Calculated properties

CsCuHg5As4Se12 in I-4 was studied in HSE06 hybrid DFT, where its theoretical bandgap equals 1.92 eV.

Within r²SCAN+rVV10, Ca3Sc2S5 in R-3m, #166 is found to have a magnetic moment per atom of 0.00 μB per atom.

Within G0W0@r²SCAN, V5ReH3 in Cm, #8 (start: r²SCAN) is found to have a τ_e at 2 eV (G₀W₀) of 8.4 fs, a G₀W₀ IMFP for 2 eV electrons of 1.7 nm, a G0W0 quasiparticle lifetime of holes 2 eV below the Fermi level of 6.3 fs, a G0W0 hole inelastic mean free path at 2 eV of 1.0 nm and a G₀W₀ IMFP for 5 eV electrons of 0.7 nm.

Within r2SCAN meta-GGA, Sr3Ru2Sb4O18 in P-31m, #162 is found to have an E_f of -1.94 eV/atom.

NbS4 in P4/mcc, #124 was studied in r2SCAN meta-GGA, where its mean atomic volume equals 18.9 Å^3/atom.

Within r²SCAN, from the optical spectrum, Sc8Sb2TeSeI8 in P2/m, #10 is found to have a Drude plasma frequency of 2.14 eV.

Within r2SCAN meta-GGA, Mn4Fe3Ga2 in P-1, #2 is found to have a maximum magnetic moment on an individual atom of 3.53 μB, a net magnetization of 0.00 T, a Fermi-level spin polarization magnitude of 0.00 % and a min(E_non-FM) − E_FM of -6 meV per magnetic atom.

SrCr2VO6 in Cmc21, #36 was studied in r²SCAN+U, where its E_f equals -2.60 eV/atom.

Within r²SCAN+rVV10, the SnGeO3(0001) surface in R-3, #148 is found to have a specific surface energy of 0.14 J/m2.

NbO(AsO4) in P212121 was studied in r2SCAN meta-GGA, where its magnetic moment per atom equals 0.00 μB per atom.

TiTaRe2 in P4/mmm was studied in r2SCAN meta-GGA, where its mean atomic volume equals 15.6 Å^3/atom.

CaIn5Pb2 in P4/mmm was studied in r2SCAN meta-GGA, where its E_f equals -0.17 eV/atom.

the Ca2Cu3Zn14(01-12) surface in R-3m, #166 was studied in r2SCAN meta-GGA, where its specific surface energy equals 1.21 J/m2.

Within an independent-particle absorption spectrum (r²SCAN, shifted to HSE06+D3's gap), Bi2GeS4 in R-3m is found to have a theoretical absorption onset offset E_onset − E_g of 0.50 eV.

ReOs2Al3Ge2 in P4mm, #99 was studied in r2SCAN meta-GGA, where its magnetic moment per atom equals 0.00 μB per atom.

Within r2SCAN meta-GGA, HfNb2Sn in P42/mmc, #131 is found to have an E_f of -0.20 eV/atom.

Within HSE06 hybrid DFT, MoO2 (molybdenum dioxide) in P63/mmc, #194 is found to have a theoretical smallest valence-to-conduction band separation at the same k-point of 2.27 eV.

Within r2SCAN meta-GGA, the LaNdRhIrO6(10-2) surface in P21, #4 is found to have a specific surface energy of 1.78 J/m2.

Within r²SCAN+rVV10, a (110)-oriented surface of (C2H6)(CH4)(HCl)2(PCl2F) in P1, #1 (remark: perhaps lowered by a distortion) is found to have a specific surface energy of 0.09 J/m2.

Ti(NH3)2(CH4)F4·H2O in P1, #1 was studied in r²SCAN+rVV10, where its magnetic moment per atom equals 0.00 μB per atom.

The (112) surface of Pb2TeF2 in I4/mmm was studied in r2SCAN meta-GGA, where its specific surface energy equals 0.27 J/m2.

CoAlB2O6 in C2/c, #15 was studied in r²SCAN+U, where its E_f equals -2.45 eV/atom.

YAlO3 (yttrium orthoaluminate) in Pnma, #62 was studied in r2SCAN meta-GGA, where its theoretical density equals 5.35 g/cm^3, its energy relative to competing phases equals -2 meV per atom and its E_coh equals 6.88 eV/atom. Experimentally, it has a density of 5.37 g/cm³ (298 K, Ce-activated).

Within r2SCAN meta-GGA, Mg3B2O2 in R-3m, #166 is found to have a spread of the SC gap Δ(k) over the FS (r2SCAN, incl. any SOC correction) of 161 %, a clean-limit λ_L (r2SCAN, SOC-corrected where applicable) of 68 nm, a ξ_clean (r²SCAN, incl. spin-orbit coupling correction, if any) of 47 nm, a λ_ep⟨(ħω)²⟩ in r²SCAN, including any correction for spin–orbit coupling of 2912 meV² and a logarithmic average phonon frequency ω_log in r2SCAN, including any spin-orbit correction of 61.1 meV.

Li8Cu3ZnGe4 in P-43m, #215 was studied in r²SCAN+rVV10, where its polarization-dependent reflectance difference (633 nm) equals 0 points and its a* − b* equals 71.

Sc3Zr2N4 in R-3m, #166 was studied in r2SCAN meta-GGA, where its E_f equals -1.87 eV/atom.

the FeNi2Pt(110) surface in Cmcm, #63 was studied in r2SCAN meta-GGA, where its work function φ equals 4.60 eV.

Within Boltzmann equation in r²SCAN, Zn2AsN3 in Cmc21, #36 (temperature: 300) is found to have a directionally averaged lattice contribution to the thermal conductivity at 300 K (DFT, r2SCAN) of 37.8 W/mK, a minimum principal component of κ_ph(300 K) from the BTE at the r²SCAN level of 35.86 W/mK, a ratio of maximum to minimum directional lattice thermal conductivity at 300 K from the Boltzmann transport equation with the r2SCAN functional of 1.12, a ⟨Γ/ω⟩ (phonon BTE, r2SCAN, 300 K) of 1.01 % and a coherence fraction κ_C/(κ_P + κ_C) at 300 K from r2SCAN BTE calculations of 0.57 %.

HgSiO3 in P63/m, #176 was studied in r²SCAN0, where its theoretical bandgap equals 5.57 eV.

BaPbHf2(BO3)4 in R-3, #148 was studied in r2SCAN meta-GGA, where its magnetic moment per atom equals 0.00 μB per atom.

Within HSE06 hybrid DFT, Pt2GeO6 in Pnnm, #58 is found to have a theoretical smallest valence-to-conduction band separation at the same k-point of 2.35 eV and a theoretical SOC-corrected band gap of 2.40 eV.

Bi2O(SeO3)2 in P42/ncm, #138 was studied in HSE06, on the structure from r²SCAN+rVV10, of the electrons alone, at long wavelengths, where its HSE06 birefringence equals 0.059 and its refractive index n (HSE06) equals 2.208.